Compound & Case & Theory & Remark & Result \\
\hline
S segregated at the Σ3 (112)[1-10] symmetric tilt grain boundary in fcc Ir & substituting on the most open Ir site, one solute atom per 0.72 nm² & r2SCAN meta-GGA & this method missed its lab check & energy change on moving the solute from a substitutional site in bulk Ir to the segregation site -1.17 eV \\
O at the Ir(111)/β-Si$_{3}$N$_{4}$(0001) coincidence interface & one solute atom per 1.60 nm², matched at 25:3 surface cells, rotated by 30°, Si3N4 strained by 3.2% and 3.2% & RPBE & not checked against measurements; an idealized interface, with no sites tried inside the Si3N4 & solute segregation energy to the lowest-energy site from a substitutional site in bulk Ir (negative if bound) -3.59 eV \\